Compound; Space group; expt.; Theory; Calculated Eg [eV]
Li2Mg3Cl8; C2/m; -; r²SCAN+rVV10; 6.30
Sr3Ta4O12F2; R-3m; -; an optimally tuned hybrid with spin-orbit coupling; 5.57
fluoranil (C6O2F4); P2_1/c; -; DD-RSH-CAM; 4.57
MgCd3S4; P-43m; -; HSE; 2.65
CdAl4P4Se; Cm; -; HSE; 2.52
NaTaWO6; Imma; -; r²SCAN; 3.37
As2Te2S; R-3m; -; DFT-LDA; 0.41
AgVAs2Se6; P1; -; HSE; 1.43
LiBiSiO4; Pna21; -; r²SCAN; 3.64
Y17Zr6WO36; P1; -; HSE; 1.40
La4Bi2O9; P1; -; HSE; 3.61
platinum(II) sulfide (PtS); P4_2/m; PtS (P42/mmc): optical gap 0.8 eV (298 K); HSE; 1.28